DFT results

Q: What does HSE06 give for a Si dangling bond (backed by two Si and one Ge) with added F near the interface of SiO2 on Si0.5Ge0.5(001) strained to Si (0.8 Å into the Si0.5Ge0.5 from interface 2) (remark: one site in one model; the site was built around H, so may be tight; a lower structure may be missing; not checked against measurements)?
A: The binding energy (positive if bound) relative to a free F atom (charge 0 before and after) is 5.51 eV, the binding energy (positive if bound) relative to a free F atom (Fermi level at the VBM of Si0.5Ge0.5) is 5.51 eV, the binding energy (positive if bound) relative to a free F atom (Fermi level at mid-gap of Si0.5Ge0.5) is 5.51 eV and the binding energy (positive if bound) relative to a free F atom (Fermi level at the CBM of Si0.5Ge0.5) is 5.18 eV.

Q: What does r²SCAN give for an N vacancy with added F near the interface of Si3N4 on the polar faces of Al0.25Ga0.75N (1.4 Å into the Al0.25Ga0.75N from interface 1, the metal face, (0001), of Al0.25Ga0.75N against Si3N4) (remark: one site in one model; not checked against measurements)?
A: The binding energy (positive if bound) relative to a free F atom (charge +2 before and after) is 6.42 eV, the binding energy (positive if bound) relative to a free F atom (charge +1 before and after) is 3.92 eV, the binding energy (positive if bound) relative to a free F atom (charge 0 before and after) is 4.62 eV, the binding energy (positive if bound) relative to a free F atom (Fermi level at the VBM of Al0.25Ga0.75N) is 6.29 eV, the binding energy (positive if bound) relative to a free F atom (Fermi level at mid-gap of Al0.25Ga0.75N) is 5.01 eV and the binding energy (positive if bound) relative to a free F atom (Fermi level at the CBM of Al0.25Ga0.75N) is 4.62 eV.